DFT-PBEsol gives Ge3Si6C in Cm (-3% uniaxial strain along [001]) a lowest optical phonon at the zone centre (negative if imaginary) of 90.30 cm⁻¹.